First-principles data

ZnCdHg6Te8 (Pm) by PET-MAD-S 1.6 (machine-learned potential) => bulk modulus 40 GPa